Relaxed structures from a DFT study of Co on Al's site at the threading edge (a-type) dislocation in AlN (P63mc)

They can include metastable forms and reference structures, such as a clean host or a free molecule. Learned potentials proposed many of the starting structures, and made any amorphous part.

The defect in the dipole's cell (Al339CoN340, charge -2, net moment 2 μB), relaxed in r2SCAN:
680
Lattice="26.4386 0 -0.0002 1.6211 26.9622 -0.0001 0 0 9.9566" pbc="T T T"
Co 24.382 21.728 0.088
N 8.97 9.059 1.826
N 22.159 16.218 1.831
N 20.831 19.077 1.846
N 18.927 0.194 1.901
N 22.204 0.17 1.901
N 15.63 0.333 1.899
N 25.518 0.283 1.901
N 2.404 0.45 1.898
N 12.309 0.534 1.9
N 5.722 0.609 1.9
N 9.012 0.657 1.901
N 20.58 2.823 1.898
N 23.823 2.847 1.899
N 17.335 2.891 1.899
N 0.665 2.961 1.9
N 14.047 3.047 1.901
N 3.982 3.128 1.901
N 7.343 3.318 1.904
N 10.697 3.274 1.903
N 19.015 5.51 1.896
N 22.196 5.485 1.895
N 25.389 5.542 1.897
N 15.813 5.618 1.901
N 2.18 5.677 1.902
N 12.542 5.823 1.909
N 5.479 5.896 1.91
N 8.976 6.25 1.934
N 20.657 8.182 1.886
N 23.723 8.196 1.887
N 17.61 8.265 1.887
N 26.773 8.305 1.887
N 14.617 8.439 1.885
N 3.327 8.5 1.884
N 11.736 8.711 1.864
N 6.192 8.785 1.859
N 19.196 10.934 1.877
N 22.181 10.884 1.876
N 25.164 10.966 1.877
N 16.254 11.111 1.881
N 1.666 11.165 1.881
N 13.352 11.349 1.877
N 4.572 11.404 1.875
N 7.474 11.631 1.862
N 10.467 11.609 1.863
N 20.695 13.59 1.861
N 23.648 13.613 1.864
N 17.78 13.779 1.873
N 26.558 13.835 1.875
N 14.876 14.016 1.878
N 3.036 14.058 1.877
N 11.957 14.228 1.875
N 5.97 14.251 1.874
N 8.967 14.31 1.873
N 19.288 16.423 1.855
N 25.021 16.49 1.866
N 1.497 16.719 1.873
N 16.401 16.687 1.873
N 4.45 16.897 1.876
N 13.466 16.879 1.877
N 7.454 16.987 1.878
N 10.474 16.982 1.878
N 23.41 19.128 1.851
N 18.019 19.346 1.858
N 26.287 19.36 1.869
N 2.842 19.53 1.873
N 15.067 19.526 1.875
N 5.895 19.638 1.881
N 12.039 19.638 1.881
N 8.971 19.676 1.883
N 20.322 21.845 1.9
N 16.994 22.076 1.891
N 27.391 22.072 1.892
N 4.2 22.229 1.889
N 13.765 22.241 1.889
N 7.397 22.315 1.889
N 10.578 22.321 1.889
N 22.167 24.456 1.903
N 18.834 24.579 1.897
N 25.541 24.551 1.903
N 2.449 24.746 1.894
N 15.511 24.784 1.894
N 5.74 24.897 1.894
N 12.238 24.93 1.895
N 8.994 24.968 1.895
N 23.899 21.803 2.158
Al 22.143 17.962 2.435
Al 19.366 18.22 2.444
Al 22.18 20.665 2.406
Al 18.6 21.085 2.438
Al 25.726 21.118 2.414
Al 18.949 1.991 2.477
Al 22.203 1.968 2.476
Al 15.669 2.129 2.477
Al 25.481 2.072 2.478
Al 2.351 2.236 2.479
Al 12.344 2.336 2.478
Al 5.687 2.41 2.478
Al 9.013 2.47 2.478
Al 20.6 4.615 2.48
Al 23.802 4.639 2.481
Al 0.591 4.749 2.482
Al 17.394 4.684 2.481
Al 14.146 4.838 2.484
Al 3.867 4.913 2.484
Al 7.243 5.114 2.498
Al 10.818 5.056 2.511
Al 19.107 7.304 2.483
Al 22.193 7.279 2.482
Al 25.282 7.336 2.484
Al 16.049 7.411 2.486
Al 1.905 7.466 2.487
Al 13.054 7.594 2.489
Al 4.892 7.657 2.488
Al 10.207 7.9 2.492
Al 7.696 7.955 2.498
Al 20.676 9.974 2.48
Al 23.695 9.989 2.481
Al 17.676 10.06 2.482
Al 26.691 10.103 2.482
Al 14.725 10.241 2.482
Al 3.198 10.3 2.482
Al 11.823 10.496 2.478
Al 6.096 10.555 2.479
Al 8.964 10.758 2.477
Al 19.194 12.721 2.475
Al 22.178 12.667 2.474
Al 25.157 12.757 2.476
Al 16.264 12.911 2.477
Al 1.64 12.968 2.477
Al 13.355 13.144 2.478
Al 4.556 13.193 2.478
Al 7.48 13.382 2.481
Al 10.444 13.363 2.482
Al 20.681 15.36 2.464
Al 23.653 15.389 2.467
Al 17.78 15.576 2.47
Al 26.538 15.639 2.47
Al 14.882 15.816 2.475
Al 3.017 15.856 2.475
Al 5.969 16.029 2.479
Al 11.947 16.007 2.48
Al 8.962 16.083 2.48
Al 24.902 18.295 2.456
Al 1.384 18.523 2.465
Al 16.5 18.491 2.468
Al 4.388 18.687 2.473
Al 13.528 18.669 2.475
Al 7.438 18.771 2.476
Al 10.496 18.766 2.477
Al 2.61 21.308 2.458
Al 15.337 21.302 2.462
Al 5.813 21.423 2.47
Al 12.15 21.423 2.47
Al 8.985 21.462 2.473
Al 20.489 23.624 2.453
Al 23.861 23.624 2.454
Al 27.248 23.847 2.461
Al 17.135 23.86 2.462
Al 4.119 24.012 2.469
Al 13.847 24.029 2.469
Al 7.377 24.104 2.472
Al 10.607 24.111 2.472
Al 22.184 26.26 2.47
Al 25.498 26.346 2.467
Al 18.883 26.375 2.47
Al 2.389 26.528 2.474
Al 15.56 26.578 2.471
Al 5.707 26.687 2.474
Al 12.261 26.729 2.473
Al 8.994 26.767 2.474
N 10.241 7.82 4.348
N 7.667 7.858 4.348
N 8.961 10.728 4.335
N 20.665 15.318 4.34
N 23.671 15.346 4.345
N 22.161 17.877 4.299
N 19.332 18.162 4.32
N 24.905 18.279 4.349
N 18.945 2.019 4.389
N 22.205 2.005 4.388
N 25.489 2.116 4.387
N 15.663 2.157 4.39
N 2.357 2.272 4.389
N 5.693 2.44 4.393
N 12.335 2.366 4.393
N 9.012 2.495 4.394
N 20.6 4.634 4.384
N 17.395 4.7 4.386
N 23.802 4.661 4.384
N 0.591 4.773 4.386
N 3.864 4.937 4.391
N 14.146 4.858 4.391
N 7.251 5.141 4.398
N 10.787 5.098 4.397
N 19.11 7.303 4.376
N 22.193 7.281 4.376
N 25.278 7.336 4.376
N 16.06 7.401 4.375
N 1.891 7.458 4.374
N 4.859 7.63 4.368
N 13.082 7.569 4.369
N 17.667 10.042 4.37
N 20.673 9.961 4.369
N 23.698 9.976 4.369
N 26.699 10.085 4.37
N 14.717 10.217 4.371
N 3.204 10.278 4.37
N 6.1 10.525 4.358
N 11.817 10.467 4.362
N 22.179 12.643 4.359
N 19.178 12.693 4.36
N 25.173 12.729 4.361
N 1.655 12.944 4.367
N 16.244 12.884 4.367
N 13.338 13.119 4.367
N 4.571 13.168 4.365
N 10.434 13.341 4.358
N 7.486 13.361 4.357
N 17.758 15.542 4.356
N 26.549 15.616 4.36
N 3.032 15.832 4.365
N 14.865 15.791 4.366
N 5.98 16.012 4.365
N 11.936 15.989 4.366
N 8.962 16.069 4.365
N 1.397 18.499 4.358
N 16.489 18.465 4.361
N 4.398 18.675 4.369
N 13.522 18.656 4.369
N 7.443 18.766 4.371
N 10.495 18.759 4.371
N 21.888 20.613 4.397
N 18.572 21.084 4.377
N 25.875 21.133 4.355
N 2.643 21.316 4.369
N 15.332 21.307 4.378
N 5.824 21.432 4.377
N 12.151 21.429 4.378
N 8.989 21.47 4.378
N 20.494 23.656 4.387
N 23.921 23.759 4.392
N 17.127 23.887 4.381
N 27.274 23.9 4.379
N 4.132 24.041 4.381
N 7.383 24.125 4.382
N 10.607 24.129 4.382
N 13.841 24.05 4.382
N 22.185 26.303 4.393
N 18.876 26.404 4.389
N 25.516 26.423 4.383
N 2.402 26.574 4.386
N 15.55 26.609 4.387
N 5.716 26.72 4.387
N 8.996 26.792 4.387
N 12.256 26.754 4.387
Al 12.554 5.827 4.946
Al 5.458 5.902 4.943
Al 8.966 6.303 4.868
Al 8.967 9 4.947
Al 20.862 18.999 4.905
Al 20.382 21.815 4.924
Al 17.019 22.082 4.949
Al 18.937 0.203 4.964
Al 22.209 0.191 4.966
Al 15.637 0.346 4.962
Al 25.519 0.318 4.966
Al 2.4 0.476 4.965
Al 5.72 0.629 4.963
Al 12.312 0.551 4.961
Al 9.012 0.673 4.961
Al 20.583 2.834 4.966
Al 17.34 2.903 4.965
Al 23.823 2.864 4.965
Al 0.661 2.985 4.965
Al 14.051 3.064 4.962
Al 3.977 3.151 4.963
Al 7.341 3.338 4.956
Al 10.697 3.298 4.955
Al 19.021 5.516 4.965
Al 22.196 5.493 4.966
Al 15.825 5.623 4.962
Al 25.383 5.552 4.965
Al 2.166 5.687 4.96
Al 20.658 8.18 4.968
Al 23.722 8.195 4.968
Al 17.614 8.258 4.969
Al 26.768 8.301 4.969
Al 14.624 8.423 4.97
Al 3.317 8.487 4.969
Al 6.194 8.748 4.961
Al 11.734 8.679 4.961
Al 19.191 10.924 4.969
Al 22.182 10.878 4.968
Al 25.17 10.959 4.968
Al 16.246 11.095 4.968
Al 1.671 11.153 4.967
Al 13.341 11.328 4.967
Al 4.579 11.384 4.967
Al 7.481 11.604 4.966
Al 10.453 11.581 4.966
Al 20.69 13.577 4.965
Al 23.656 13.603 4.965
Al 17.77 13.763 4.963
Al 26.563 13.829 4.963
Al 3.044 14.044 4.966
Al 14.864 13.997 4.966
Al 5.978 14.236 4.968
Al 11.944 14.21 4.968
Al 8.964 14.296 4.967
Al 22.161 16.2 4.956
Al 19.291 16.406 4.952
Al 25.011 16.494 4.957
Al 1.493 16.712 4.962
Al 16.402 16.67 4.961
Al 4.449 16.887 4.967
Al 13.463 16.865 4.968
Al 7.453 16.98 4.969
Al 10.471 16.973 4.969
Al 23.347 19.097 4.996
Al 18.061 19.32 4.958
Al 26.262 19.36 4.952
Al 2.825 19.527 4.965
Al 15.087 19.515 4.965
Al 5.887 19.639 4.967
Al 12.046 19.635 4.968
Al 8.971 19.677 4.968
Al 24.291 22.017 4.98
Al 27.421 22.102 4.952
Al 4.194 22.243 4.961
Al 13.777 22.249 4.961
Al 7.394 22.326 4.964
Al 10.581 22.33 4.964
Al 22.201 24.465 4.973
Al 18.859 24.578 4.958
Al 25.566 24.63 4.982
Al 2.444 24.775 4.965
Al 15.523 24.798 4.959
Al 5.735 24.916 4.964
Al 12.242 24.944 4.962
Al 8.994 24.984 4.963
N 11.736 8.711 6.842
N 6.192 8.786 6.837
N 8.971 9.059 6.805
N 7.474 11.631 6.84
N 10.467 11.608 6.842
N 20.695 13.589 6.841
N 23.648 13.616 6.842
N 17.778 13.775 6.85
N 22.158 16.217 6.814
N 19.282 16.412 6.831
N 25.014 16.508 6.841
N 1.497 16.72 6.848
N 20.799 19.006 6.77
N 18.013 19.34 6.841
N 26.3 19.362 6.82
N 20.309 21.812 6.843
N 24.273 21.945 6.796
N 27.46 22.091 6.843
N 18.933 0.184 6.877
N 22.21 0.171 6.881
N 15.633 0.328 6.877
N 25.528 0.3 6.878
N 2.408 0.455 6.876
N 12.31 0.533 6.877
N 5.723 0.611 6.878
N 9.013 0.657 6.879
N 20.58 2.822 6.876
N 23.823 2.849 6.878
N 17.337 2.888 6.877
N 0.668 2.967 6.878
N 14.049 3.046 6.879
N 3.984 3.13 6.879
N 7.344 3.319 6.882
N 10.697 3.273 6.881
N 19.015 5.51 6.875
N 22.196 5.486 6.873
N 25.389 5.543 6.876
N 15.814 5.617 6.879
N 2.181 5.679 6.881
N 12.543 5.822 6.887
N 5.479 5.897 6.889
N 8.976 6.25 6.912
N 20.657 8.182 6.865
N 23.722 8.197 6.865
N 17.61 8.264 6.865
N 26.773 8.306 6.866
N 14.617 8.438 6.863
N 3.327 8.502 6.862
N 19.196 10.934 6.855
N 22.181 10.884 6.854
N 25.164 10.968 6.856
N 16.253 11.109 6.859
N 1.665 11.167 6.859
N 13.352 11.349 6.855
N 4.571 11.404 6.853
N 26.555 13.841 6.853
N 14.876 14.015 6.856
N 3.036 14.058 6.854
N 11.957 14.228 6.853
N 5.97 14.251 6.852
N 8.967 14.309 6.851
N 16.4 16.685 6.851
N 4.45 16.896 6.854
N 13.465 16.879 6.855
N 7.455 16.987 6.856
N 10.474 16.982 6.857
N 23.383 19.182 6.85
N 2.848 19.531 6.853
N 15.063 19.526 6.853
N 5.897 19.638 6.858
N 12.038 19.638 6.859
N 8.972 19.676 6.861
N 16.985 22.077 6.857
N 4.215 22.232 6.862
N 13.763 22.242 6.865
N 7.401 22.316 6.866
N 10.578 22.321 6.867
N 22.186 24.428 6.883
N 18.841 24.563 6.874
N 25.593 24.605 6.883
N 2.464 24.758 6.871
N 15.512 24.783 6.871
N 5.744 24.899 6.871
N 12.239 24.93 6.872
N 8.996 24.969 6.873
Al 20.68 15.358 7.447
Al 23.657 15.391 7.449
Al 17.775 15.569 7.449
Al 26.533 15.649 7.449
Al 22.154 17.951 7.434
Al 19.34 18.194 7.437
Al 24.902 18.329 7.445
Al 1.388 18.521 7.447
Al 16.49 18.488 7.449
Al 21.729 20.541 7.416
Al 18.548 21.085 7.425
Al 25.866 21.132 7.411
Al 2.64 21.313 7.445
Al 15.328 21.303 7.44
Al 5.821 21.424 7.449
Al 12.149 21.423 7.448
Al 20.496 23.609 7.441
Al 17.132 23.859 7.442
Al 27.274 23.857 7.447
Al 4.127 24.014 7.448
Al 13.846 24.03 7.447
Al 18.887 26.367 7.448
Al 15.56 26.577 7.449
Al 18.951 1.985 7.456
Al 22.203 1.968 7.458
Al 15.671 2.126 7.455
Al 25.485 2.081 7.46
Al 2.353 2.24 7.458
Al 12.345 2.335 7.456
Al 5.688 2.412 7.456
Al 9.013 2.47 7.456
Al 20.6 4.615 7.459
Al 23.801 4.641 7.46
Al 17.395 4.682 7.459
Al 0.592 4.752 7.461
Al 14.147 4.837 7.462
Al 3.868 4.915 7.463
Al 7.244 5.114 7.476
Al 10.818 5.056 7.489
Al 19.107 7.304 7.462
Al 22.193 7.279 7.461
Al 25.282 7.337 7.462
Al 16.049 7.41 7.465
Al 1.905 7.468 7.465
Al 13.054 7.593 7.467
Al 4.892 7.658 7.466
Al 10.206 7.9 7.47
Al 7.696 7.955 7.477
Al 20.676 9.974 7.459
Al 23.695 9.99 7.459
Al 17.676 10.06 7.461
Al 26.691 10.104 7.461
Al 14.725 10.239 7.46
Al 3.198 10.301 7.46
Al 11.823 10.496 7.456
Al 6.096 10.556 7.457
Al 8.964 10.758 7.456
Al 19.194 12.72 7.455
Al 22.179 12.668 7.453
Al 25.157 12.759 7.455
Al 16.263 12.909 7.456
Al 1.638 12.972 7.455
Al 13.355 13.144 7.457
Al 4.556 13.193 7.457
Al 7.48 13.382 7.46
Al 10.444 13.363 7.46
Al 14.88 15.815 7.454
Al 3.017 15.855 7.453
Al 5.97 16.028 7.458
Al 11.946 16.007 7.458
Al 8.962 16.082 7.459
Al 4.392 18.685 7.452
Al 13.525 18.669 7.454
Al 7.439 18.771 7.455
Al 10.496 18.765 7.455
Al 8.987 21.463 7.451
Al 23.939 23.617 7.494
Al 7.379 24.105 7.45
Al 10.607 24.112 7.45
Al 22.193 26.244 7.459
Al 25.514 26.368 7.47
Al 2.395 26.536 7.454
Al 5.71 26.689 7.452
Al 12.261 26.729 7.451
Al 8.995 26.767 7.452
N 4.859 7.63 9.346
N 13.082 7.569 9.348
N 10.241 7.82 9.327
N 7.668 7.857 9.326
N 17.669 10.044 9.348
N 20.673 9.962 9.347
N 23.697 9.976 9.347
N 26.698 10.084 9.348
N 14.717 10.218 9.349
N 3.204 10.277 9.348
N 6.101 10.524 9.337
N 11.817 10.467 9.34
N 8.962 10.728 9.313
N 22.18 12.646 9.337
N 19.183 12.699 9.339
N 25.172 12.729 9.34
N 1.657 12.941 9.345
N 16.246 12.884 9.345
N 13.339 13.119 9.346
N 4.573 13.165 9.344
N 10.434 13.341 9.336
N 7.487 13.36 9.335
N 20.678 15.335 9.321
N 23.673 15.35 9.323
N 17.761 15.542 9.335
N 26.555 15.606 9.337
N 3.039 15.824 9.343
N 14.866 15.79 9.345
N 5.982 16.01 9.343
N 11.937 15.989 9.344
N 8.963 16.068 9.343
N 22.204 17.931 9.29
N 19.344 18.164 9.311
N 24.945 18.255 9.319
N 1.425 18.478 9.339
N 16.488 18.464 9.339
N 4.408 18.673 9.347
N 13.522 18.656 9.348
N 7.446 18.765 9.35
N 10.496 18.759 9.35
N 21.642 20.61 9.314
N 26.035 21.062 9.288
N 18.943 2.02 9.367
N 22.205 1.998 9.368
N 25.489 2.111 9.368
N 15.661 2.158 9.367
N 2.357 2.272 9.368
N 5.693 2.441 9.372
N 12.334 2.367 9.371
N 9.012 2.496 9.372
N 20.601 4.632 9.363
N 17.394 4.701 9.364
N 23.802 4.659 9.363
N 0.59 4.771 9.365
N 3.864 4.936 9.369
N 14.146 4.859 9.369
N 7.251 5.141 9.376
N 10.787 5.098 9.375
N 19.11 7.303 9.354
N 22.193 7.28 9.354
N 25.278 7.335 9.354
N 16.061 7.402 9.353
N 1.891 7.458 9.352
N 18.519 21.098 9.353
N 2.673 21.32 9.357
N 15.319 21.309 9.356
N 5.833 21.433 9.356
N 12.148 21.429 9.357
N 8.991 21.47 9.357
N 20.47 23.655 9.361
N 23.895 23.767 9.372
N 17.117 23.891 9.359
N 27.283 23.889 9.363
N 4.137 24.042 9.361
N 7.385 24.126 9.361
N 10.607 24.13 9.36
N 13.838 24.052 9.36
N 22.172 26.305 9.372
N 18.871 26.407 9.365
N 25.52 26.407 9.38
N 2.404 26.572 9.366
N 15.547 26.611 9.365
N 5.717 26.721 9.366
N 8.997 26.793 9.366
N 12.256 26.755 9.365
Al 8.966 6.303 9.846
Al 18.934 0.202 9.94
Al 22.206 0.174 9.939
Al 15.635 0.348 9.939
Al 25.514 0.305 9.945
Al 2.399 0.474 9.943
Al 5.72 0.63 9.941
Al 12.31 0.553 9.939
Al 9.012 0.673 9.94
Al 20.583 2.831 9.943
Al 17.34 2.903 9.942
Al 23.822 2.859 9.943
Al 0.66 2.982 9.944
Al 14.051 3.065 9.94
Al 3.977 3.15 9.941
Al 7.341 3.338 9.935
Al 10.696 3.299 9.934
Al 19.021 5.515 9.943
Al 22.196 5.492 9.944
Al 15.825 5.624 9.94
Al 25.382 5.55 9.943
Al 2.165 5.686 9.939
Al 12.554 5.827 9.924
Al 5.458 5.902 9.921
Al 20.659 8.181 9.947
Al 23.721 8.195 9.946
Al 17.614 8.258 9.947
Al 26.768 8.3 9.947
Al 14.624 8.424 9.948
Al 3.317 8.486 9.947
Al 6.195 8.747 9.939
Al 11.734 8.679 9.939
Al 8.967 9 9.926
Al 19.193 10.928 9.947
Al 22.182 10.88 9.946
Al 25.169 10.959 9.946
Al 16.246 11.095 9.947
Al 1.671 11.151 9.946
Al 13.341 11.328 9.946
Al 4.58 11.383 9.946
Al 7.481 11.604 9.945
Al 10.453 11.581 9.944
Al 20.696 13.589 9.942
Al 23.655 13.608 9.943
Al 17.772 13.765 9.943
Al 26.565 13.825 9.941
Al 3.046 14.04 9.944
Al 14.865 13.997 9.944
Al 5.978 14.235 9.946
Al 11.944 14.21 9.947
Al 8.965 14.296 9.946
Al 22.177 16.238 9.93
Al 19.294 16.409 9.935
Al 25.018 16.494 9.932
Al 1.5 16.701 9.94
Al 16.403 16.67 9.94
Al 4.452 16.886 9.945
Al 13.464 16.865 9.946
Al 7.454 16.98 9.947
Al 10.472 16.973 9.947
Al 20.874 19.006 9.947
Al 23.429 19.236 9.925
Al 18.061 19.326 9.934
Al 26.29 19.34 9.939
Al 2.835 19.526 9.94
Al 15.087 19.516 9.945
Al 5.892 19.639 9.946
Al 12.047 19.635 9.947
Al 8.973 19.677 9.947
Al 16.999 22.087 9.94
Al 27.432 22.091 9.945
Al 4.206 22.245 9.944
Al 7.398 22.327 9.944
Al 10.581 22.331 9.943
Al 13.772 22.251 9.941
Al 22.215 24.439 9.932
Al 18.854 24.581 9.935
Al 25.518 24.56 9.939
Al 2.44 24.77 9.941
Al 15.519 24.801 9.938
Al 5.736 24.918 9.942
Al 12.241 24.945 9.94
Al 8.994 24.985 9.942
Al 20.326 21.821 9.953
